Calculated properties

At the HSE06 on r2SCAN geometries level, a Zn atom (neighbours O at 1.88, 1.92, 1.98 and 2.18 Å; nearest metal In at 3.00 Å; 1.92 Å from the defect) at an O vacancy (charge +1; the missing O was bonded to 1 In and 3 Zn; nearest metals Zn at 1.9 Å, Zn at 2.0 Å, In at 2.2 Å, Zn at 2.4 Å and Ga at 3.4 Å) in a-InGaZnO4 (remark: a learned potential made the glass; it may ionize in a larger cell; this form is never the stable one in HSE06) shows a s-like net spin within the atom's PAW radius of 0.008 electrons, a p spin population ρp inside the atom's PAW sphere of 0.006 electrons and a nd↑ − nd↓ in the atom's PAW sphere of 0.003 electrons.

According to HSE06 on r2SCAN geometries, a Ga atom (neighbours O at 1.83 and 1.91 Å; H at 1.56 Å; nearest metal Ga at 2.70 Å; 1.12 Å from the defect) at an O vacancy holding one H (charge 0; as H on metal; the missing O was bonded to 3 Ga; nearest metals Ga at 1.1 Å, Ga at 1.8 Å, Ga at 3.0 Å, Ga at 3.5 Å and Ga at 3.7 Å) in a-Ga2O3 (remark: a learned potential made the glass; this form is never the stable one in HSE06) has a s-like net spin within the atom's PAW radius of 0.007 electrons, a p spin population ρp inside the atom's PAW sphere of 0.115 electrons and a nd↑ − nd↓ in the atom's PAW sphere of 0.020 electrons.